Relaxed structures from a DFT study of InMe3 adsorbed on bare TiC(100)

They can include metastable forms and reference structures, such as a clean host or a free molecule. Learned potentials proposed many of the starting structures, and made any amorphous part.

A slab (C55H9InTi52), relaxed in vdW-DF2 with the first 52 atoms held:
117
Lattice="11.2415 0 0 0 11.2415 0 0 0 28.574" pbc="T T F"
C 0 0 5.103
Ti 2.161 0.433 5.103
C 4.324 0.864 5.103
Ti 6.485 1.297 5.103
C 8.647 1.73 5.103
Ti 10.809 2.161 5.103
C 1.73 2.594 5.103
Ti 3.891 3.027 5.103
C 6.053 3.459 5.103
Ti 8.215 3.891 5.103
C 10.376 4.324 5.103
Ti 1.297 4.755 5.103
C 3.459 5.188 5.103
Ti 5.621 5.621 5.103
C 7.782 6.053 5.103
Ti 9.945 6.485 5.103
C 0.864 6.918 5.103
Ti 3.027 7.351 5.103
C 5.188 7.782 5.103
Ti 7.351 8.215 5.103
C 9.512 8.647 5.103
Ti 0.433 9.079 5.103
C 2.594 9.512 5.103
Ti 4.755 9.945 5.103
C 6.918 10.376 5.103
Ti 9.079 10.809 5.103
Ti 0 0 7.307
C 2.161 0.433 7.307
Ti 4.324 0.864 7.307
C 6.485 1.297 7.307
Ti 8.647 1.73 7.307
C 10.809 2.161 7.307
Ti 1.73 2.594 7.307
C 3.891 3.027 7.307
Ti 6.053 3.459 7.307
C 8.215 3.891 7.307
Ti 10.376 4.324 7.307
C 1.297 4.755 7.307
Ti 3.459 5.188 7.307
C 5.621 5.621 7.307
Ti 7.782 6.053 7.307
C 9.945 6.485 7.307
Ti 0.864 6.918 7.307
C 3.027 7.351 7.307
Ti 5.188 7.782 7.307
C 7.351 8.215 7.307
Ti 9.512 8.647 7.307
C 0.433 9.079 7.307
Ti 2.594 9.512 7.307
C 4.755 9.945 7.307
Ti 6.918 10.376 7.307
C 9.079 10.809 7.307
C 0.001 0.003 9.53
Ti 2.167 0.439 9.486
C 4.329 0.867 9.51
Ti 6.479 1.298 9.474
C 8.652 1.732 9.521
Ti 10.807 2.168 9.462
C 1.726 2.596 9.524
Ti 3.899 3.029 9.475
C 6.052 3.458 9.51
Ti 8.21 3.888 9.48
C 10.378 4.314 9.519
Ti 1.302 4.747 9.475
C 3.462 5.187 9.51
Ti 5.62 5.62 9.476
C 7.781 6.052 9.508
Ti 9.939 6.489 9.476
C 0.864 6.925 9.525
Ti 3.033 7.35 9.479
C 5.193 7.781 9.509
Ti 7.341 8.21 9.47
C 9.516 8.643 9.521
Ti 0.424 9.079 9.491
C 2.592 9.509 9.523
Ti 4.768 9.946 9.469
C 6.914 10.376 9.508
Ti 9.074 10.812 9.488
Ti 0.009 0.01 11.607
Ti 4.334 0.867 11.619
Ti 8.613 1.723 11.62
Ti 1.767 2.602 11.623
Ti 6.051 3.461 11.62
Ti 10.363 4.358 11.604
Ti 3.472 5.19 11.618
Ti 7.774 6.044 11.616
Ti 0.884 6.861 11.603
Ti 5.195 7.775 11.619
Ti 9.454 8.63 11.616
Ti 2.664 9.518 11.599
Ti 6.916 10.376 11.613
C 2.184 0.43 11.72
C 6.484 1.3 11.734
C 3.894 3.029 11.735
C 8.203 3.902 11.723
C 1.306 4.771 11.724
C 5.622 5.621 11.729
C 9.941 6.47 11.73
C 3.038 7.346 11.729
C 7.349 8.212 11.73
C 4.76 9.942 11.732
C 9.052 10.806 11.705
C 10.811 2.163 11.86
C 0.427 9.09 11.881
C 0.103 9.328 13.38
H 10.366 8.925 13.734
H 0.054 10.413 13.688
H 0.851 8.898 14.061
In 10.812 2.162 14.174
H 8.071 1.528 14.501
H 2.333 2.701 14.495
C 8.861 1.783 15.206
C 1.518 2.557 15.204
H 8.588 2.688 15.749
H 1.741 1.705 15.847
H 1.401 3.454 15.812
H 9.002 0.961 15.909
